Computed values

| crystal | symmetry | functional | remark | total magnetic moment per atom [μB per atom] |
|---|---|---|---|---|
| K3 Sb1 Se4 | R3c | r2SCAN+rVV10 | - | 0.00 |
| CaGeIrO6 | P312 | r2SCAN meta-GGA | the magnetic order is undecided | 0.00 |
| potassium strontium bismuth telluride KSr2BiTe4 | P4/mmm | r2SCAN meta-GGA | - | 0.00 |
| calcium gallium oxide CaGa2O4 | Fd-3m | r2SCAN+rVV10 | - | 0.00 |
| CaMg2Ni9 | R-3m | r2SCAN meta-GGA | - | 0.32 |
| strontium silver oxide SrAg3O4 | Pm-3n | r2SCAN meta-GGA | - | 0.00 |
| copper manganese fluoride CuMnF5 | P-1 | r2SCAN+U | - | 0.00 |
| Na5Co2F12 | P1 | r2SCAN+U | the magnetic order is undecided | 0.16 |